Simulation summary

A Zn atom (bonded to 4 O; 2.73 Å from the defect) at an O vacancy (charge 0; the missing O was bonded to 3 In and 1 Zn; nearest metals In at 1.4 Å, In at 2.0 Å, In at 2.7 Å, Zn at 2.7 Å and Ga at 3.1 Å) in amorphous InGaZnO4 (cooled at 3 K/ps) was studied in LAK on r2SCAN geometries (remark: such values missed their lab check; a learned potential made the glass; it may ionize in a larger cell), where its electric quadrupole interaction constant C_Q(⁶⁷Zn) equals 21.5 MHz.
A Zn atom (bonded to 5 O at 2.01 to 2.10 Å) in amorphous mixed oxide of indium, gallium and zinc in the atomic proportions 1:2:1 (defect-free, melt-quenched sample 3) was studied in HSE06 on r2SCAN geometries (remark: such values missed their lab check; a learned potential made the glass), where its electric quadrupole interaction constant C_Q(⁶⁷Zn) equals 17.9 MHz.
Within HSE06 on r2SCAN geometries, a Zn atom (neighbours O at 1.91, 1.93 and 2.03 Å; H at 1.60 Å; nearest metal Zn at 2.61 Å; 1.6 Å from the defect) at interstitial H (charge -1; as H on metal; nearest metals Zn at 1.6 Å, Zn at 1.6 Å, Zn at 2.6 Å, Zn at 2.8 Å and Zn at 3.5 Å) in amorphous Ga-Zn oxide (Ga:Zn = 1:2) (remark: such values missed their lab check; a learned potential made the glass; usually not the lowest form at this charge; includes a lasting rearrangement of the glass) is found to have an electric quadrupole interaction constant C_Q(⁶⁷Zn) of 26.3 MHz and an electric field gradient asymmetry parameter of 0.33.
A Zn atom (bonded to 4 O; 2.61 Å from the defect) at an O vacancy (charge +2; the missing O was bonded to 2 Ga and 1 Zn; nearest metals Zn at 2.6 Å, Ga at 3.0 Å, Zn at 3.1 Å, Ga at 3.1 Å and In at 3.1 Å) in amorphous In-Ga-Zn oxide (In:Ga:Zn = 1:1:4) was studied in LAK on r2SCAN geometries (remark: such values missed their lab check; a learned potential made the glass; includes a lasting rearrangement of the glass), where its electric quadrupole interaction constant C_Q(⁶⁷Zn) equals 23.0 MHz.
Within DFT-r2SCAN, a Zn atom (bonded to 5 O; 3.57 Å from the defect) at an O vacancy holding one H (charge -1; as H on metal; the missing O was bonded to 2 In and 2 Zn; nearest metals Zn at 1.9 Å, In at 1.9 Å, Zn at 2.3 Å, In at 2.6 Å and Zn at 3.7 Å) in amorphous mixed oxide of indium, gallium and zinc in the atomic proportions 2:1:3 (remark: such values missed their lab check; a learned potential made the glass; it may ionize in a larger cell; metals trap two of the electrons, and in HSE06 such forms are almost never as stable as charge +1) is found to have an electric quadrupole interaction constant C_Q(⁶⁷Zn) of 15.0 MHz and an electric field gradient asymmetry parameter of 0.61.
Within r2SCAN with semicore states, a Zn atom (bonded to 5 O at 1.92 to 2.35 Å) in amorphous mixed oxide of indium, gallium and zinc in the atomic proportions 3:1:1 (defect-free, melt-quenched sample 2) (remark: such values missed their lab check; a learned potential made the glass) is found to have an electric quadrupole interaction constant C_Q(⁶⁷Zn) of -25.7 MHz.
Within r2SCAN with semicore states, a Zn atom (bonded to 5 O at 1.98 to 2.46 Å) in amorphous indium zinc oxide with an atomic In:Zn ratio of 1:3 (defect-free, melt-quenched sample 1) (remark: such values missed their lab check; a learned potential made the glass) is found to have an electric quadrupole interaction constant C_Q(⁶⁷Zn) of 9.7 MHz.
A Zn atom (bonded to 4 O at 1.89 to 2.06 Å) in amorphous mixed oxide of indium, gallium and zinc in the atomic proportions 4:2:3 (defect-free, melt-quenched sample 1) was studied in DFT-r2SCAN (remark: such values missed their lab check; a learned potential made the glass), where its electric quadrupole interaction constant C_Q(⁶⁷Zn) equals 24.1 MHz and its electric field gradient asymmetry parameter equals 0.51.